Crystal	Space group	Case	Method	Mean radial displacement of the defect's first coordination shell (positive outward) [Å]	Largest displacement magnitude among host-lattice atoms [Å]
silver(I) chloride (AgCl)	R3m	neutral chlorine-site vacancy (site 2 of 3), 24-site supercell	DFT (r2SCAN)	-0.773	1.123
PtFr<sub>2</sub>Te<sub>2</sub>	Immm	neutral francium-site vacancy, 35-site supercell	DFT (r2SCAN)	-0.048	0.554
HfMg<sub>14</sub>Ca	P4/mmm	neutral magnesium-site vacancy (site 4 of 5), 32-site supercell	DFT (r2SCAN)	-0.004	0.198
Ag<sub>3</sub>Cs<sub>3</sub>P<sub>2</sub>	R-3m	neutral phosphorus-site vacancy, 32-site supercell	DFT (r2SCAN)	-0.026	0.355
Pt<sub>2</sub>Nb<sub>3</sub>Ti<sub>4</sub>	P-3m1	neutral niobium-site vacancy (14-fold site), 36-site supercell	DFT (r2SCAN)	-0.043	0.176
Pb6S4SeTe	Cm	neutral Te-on-S antisite (site 2 of 4), 36-atom cell	r²SCAN+rVV10	0.161	0.264
K2ScSbTe4	P2/m	neutral Sb-on-Sc antisite, 32-atom cell	DFT (r2SCAN)	0.099	0.107
Ti<sub>2</sub>WNbC<sub>4</sub>	R-3m	neutral antisite tungsten on the niobium sublattice, 32-site supercell	DFT (r2SCAN)	-0.027	0.027
inverse spinel NFO	Imma	neutral oxygen-site vacancy (next to 2 Fe and 2 Ni), 28-site supercell	DFT (r2SCAN)	0.133	0.394
Ti<sub>4</sub>SiC<sub>2</sub>As	P-6m2	neutral titanium-site vacancy (site 1 of 2), 32-site supercell	DFT (r2SCAN)	0.115	0.117
Ag<sub>3</sub>HfS<sub>4</sub>	P-43m	neutral antisite silver on the hafnium sublattice, 32-site supercell	DFT (r2SCAN)	0.065	0.092
InZnCa	Pnma	neutral indium-site vacancy, 24-site supercell	DFT (r2SCAN)	-0.015	0.220